Relaxed structures from a DFT study of the gas-phase ligand exchange Ti(CH3)3F + Al(CH3)3 → Ti(CH3)4 + Al(CH3)2F

They can include metastable forms and fragments. Learned potentials proposed many of the starting structures.

The products' complex (1 Al, 6 C, 1 F, 18 H and 1 Ti atoms, singlet), relaxed in ωB97X-D3(BJ):
27
pbc="F F F"
Ti -0.422 0.569 -0.909
C -1.839 1.771 -0.047
H -1.738 1.739 1.051
H -2.836 1.384 -0.328
H -1.747 2.811 -0.394
C -1.237 -0.591 -2.403
H -2.112 -1.14 -2.017
H -0.486 -1.319 -2.755
H -1.548 0.036 -3.253
C 0.375 1.93 -2.231
H 0.88 2.717 -1.645
H 1.123 1.422 -2.864
H -0.4 2.383 -2.87
F 1.366 0.434 -0.124
Al 1.063 -0.712 1.279
C 0.92 0.426 2.865
H 0.564 -0.141 3.743
H 1.893 0.865 3.144
H 0.218 1.267 2.723
C 2.33 -2.191 1.121
H 2.308 -2.655 0.119
H 3.368 -1.864 1.305
H 2.115 -2.991 1.851
C -0.777 -1.335 0.632
H -1.744 -0.8 0.615
H -0.784 -2.085 -0.175
H -0.851 -1.929 1.565
